Simulation summary

With r²SCAN, we obtain for Zr<sub>3</sub>CrAl<sub>3</sub>Ge<sub>2</sub> (zirconium chromium aluminum germanide) (P-62m, no. 189) an electronic DOS at the Fermi energy of 0.60 per eV per atom.